Simulation summary

BaMnSnSb (space group Cmcm) by r²SCAN → electronic density of states near the Fermi level (within about 0.2 eV) 0.476 states/eV per atom, spin polarisation near the Fermi level -21.39 %, largest on-site spin moment 4.216 Bohr magnetons
Sc2ZrN (space group Immm) by AM05 → electronic density of states near the Fermi level (within about 0.2 eV) 0.883 states/eV per atom, average band velocity magnitude at EF 2.789 10⁵ m/s
rhombohedral ordered In0.2Ga0.8P0.4Sb0.6 (space group R3m), pressure: 2 GPa by PBEsol → electronic density of states near the Fermi level (within about 0.2 eV) 0.031 states/eV per atom
ZrWO4 (space group Cmmm) by MS2 → electronic density of states near the Fermi level (within about 0.2 eV) 0.768 states/eV per atom